Simulation summary

When WSr3O6 [C2/c] is calculated with r2SCAN+U, the magnetic moment per atom is 0.00 μB per atom.